post-reaction complex of the abstraction RuOF4 + GeH3 → RuOF3 + GeH3F in the gas phase, doublet by ωB97X-D3(BJ) → entropy minus the summed entropies of the isolated reactants, all at 1 bar and 298 K -122.8 J/(mol K), total Hirshfeld charge of the reactant 1 fragment -0.35 e, net spin population (α − β) on the first reactant moiety 1.00
reactant complex (RC) of MoOCl3 + HN(CH3)2 → MoO(N(CH3)2)Cl2 + HCl, a gas-phase protolysis, doublet by ωB97X-D3(BJ) → entropy minus the summed entropies of the isolated reactants, all at 1 bar and 298 K -188.1 J/(mol K), total Hirshfeld charge of the reactant 1 fragment -0.27 e, net spin population (α − β) on the first reactant moiety 0.98